Computed values

Q: What does ωB97M-V/SMD//B3LYP-D4 give for TS2 for cleavage of the Zr–O bond of the ZrO2 model cluster Zr(OH)3-OZr(OH)3 by H2SO4 in water (3 further explicit waters, etchant at 1 mol/L, its parts already together, a path on which the metal first binds the new group; at this point: H transfer)?
A: The Wiberg bond index of the Zr–O bond to the leaving group is 0.66.